HISS gives a neutral Te interstitial (Te_i) in copper(I) telluride (Cu2Te) in #12 (24-atom host supercell) a density of states within about 0.4 eV of the Fermi level of 0.179 states/eV per atom.
PET-OMAD-S (machine-learned potential) predicts that the zinc lead telluride Zn2PbTe4 in #42 has a volume of 30.8 Å³/atom.
DFT-LDA gives intermetallic Sc5Pd4Au in #123 a density of states within about 0.2 eV of the Fermi level of 0.735 states/eV per atom.
HSE06 hybrid DFT gives RbScGeCl6 in P312 a calculated smallest direct gap of 4.423 eV.
r2SCAN meta-GGA predicts that Al5PSb4 (11-20) in #160 (4.3 Å thick layer) has an ionization energy of 5.55 eV.
DFT (PBEsol) predicts that intermetallic InAu2SnBi (010) in #12 (8.9 Å thick layer) has a work function of 4.29 eV.
HSEsol gives Sr2ZnSeO6 in Fm-3m a volume of 11.3 Å³/atom.
MACE-MPA-0 (machine-learned potential) predicts that intermetallic Ba6NiAu (10-10) in #163 (13.3 Å thick layer) has a surface energy of 0.25 J/m2.
DFT (PBEsol) predicts that a neutral Fe vacancy in Mn2FeCo in I-4m2 (32-atom cell) (remark: doubtful) has a mean outward shift of the defect site's first shell of neighbours of -0.017 Å and a largest shift of a host atom of 0.044 Å.
PET-OMat-S (machine-learned potential) predicts that a neutral Sn-site vacancy (V_Sn) in CZTS (Cu2ZnSnS4) in #111 (relative to the pure elements, supercell of 32 atoms) has a defect formation energy of 3.18 eV.
DFT (PBEsol) gives W at the Cr position (W_Cr) in calcium chromium nickel arsenide CaCrNiAs2 in #119 (site fraction 1/5) a density of states within about 0.4 eV of the Fermi level of 0.599 states/eV per atom, a spin polarisation near the Fermi level of 10.32 %, a net spin moment of the cell of 8.282 μB and a largest spin moment on one atom of 1.990 μB.
HSE06 hybrid DFT predicts that intermetallic SrCuBi (11-20) in #160 (6.9 Å thick layer) has an ionization energy of 3.83 eV.
r2SCAN meta-GGA gives a neutral Sn vacancy (5-fold site) in Au2CuSn4 in C2/m (28-atom cell, from the pure elements) a defect formation energy of 1.22 eV.
DFT (PBEsol) gives the palladium cobalt germanide PdCoGe in #189 (remark: not the ground state) a density of states within about 0.4 eV of the Fermi level of 1.083 states/eV per atom, a spin polarisation near the Fermi level of -56.88 % and a largest spin moment on one atom of 1.006 μB.
r2SCAN meta-GGA gives the (010) surface of Sr3NiAg in C2/m (8.2 Å film) (remark: doubtful: the cells may differ in a second way, such as a distortion that only some of them made, so their differences needn't come from the stated change) a surface energy of 0.54 J/m2.
r2SCAN meta-GGA predicts that intermetallic Hf2ZrPt3Al3 in #38 has a volume of 17.4 Å³/atom.